Q: What does DFT (PBE) give for rhombohedral tin carbide (SnC) [R3m]?
A: The mass density is 6.603 g/cm^3, the average nearest-neighbor distance is 2.201 Å, the a-axis lattice constant is 3.595 Å, the unit-cell parameter c is 96.93 Å and the average nearest-neighbor distance at the 4-coordinate Sn site is 2.202 Å.

Task: estimate the r2SCAN meta-GGA result for RuSn2 [I4/mcm].
Answer: formation enthalpy -0.11 eV atom⁻¹